Q: What does DFT-r2SCAN give for SiGe<sub>9</sub> (R3m, no. 160)?
A: The ρ<sub>calc</sub> is 5.027 g/cc, the mean nearest-neighbour (NN) spacing is 2.438 angstrom, the lattice constant a is 3.994 angstrom, the unit-cell edge length c is 48.91 angstrom and the average Si-site bond length (4 nearest neighbors) is 2.424 angstrom.

Task: estimate the DFT-HSE06 result for BaGe2 (P-3m1) (on the lattice of BaSi2) (remark: without LO-TO splitting).
Answer: highest Γ-point phonon frequency 259 1/cm

Q: What does DFT-HSE06 give for Ti3C2N (P-3m1) (remark: doubtful: it includes the strain energy of another functional's geometry)?
A: The formation energy per atom is -1.3 eV per atom.

Q: What does r2SCAN+D3(BJ) give for HfZr<sub>3</sub>Se<sub>6</sub>Te<sub>2</sub> (P3m1, no. 156) (under biaxial strain of +0.75% in the (0001) plane)?
A: The V/N is 27 Å³ per atom.

Q: What does DFT (LDA) give for TaRh (P21/m) (remark: doubtful: it includes the strain energy of another functional's geometry)?
A: The structural energy difference relative to the P4/mmm form is 15.92 meV atom⁻¹.

Q: What does GFN1-xTB (tight binding) give for Al<sub>5</sub>P<sub>2</sub>As<sub>3</sub> (C2, no. 5)?
A: The modulus of rigidity (Hill average) is 32.79 GPa, the VRH-averaged elastic modulus E is 84.83 GPa, the Poisson's ratio from the Hill-averaged bulk and shear moduli is 0.293, the theoretical Vickers hardness (H<sub>v</sub>, empirical model) is 4.951 GPa, the aggregate compressional wave velocity V<sub>P</sub> is 5.866 km/s and the polycrystalline transverse sound velocity is 3.171 km/s.

Q: What does optB88-vdW give for Pt<sub>5</sub>AlSi (P4/mmm, no. 123)?
A: The computed bandgap is 0.0 eV.

Q: What does BEEF-vdW give for TiGe (Cmcm, no. 63)?
A: The density of states N(E) averaged over approximately E<sub>F</sub> ± 0.4 eV is 0.584 states/eV per atom.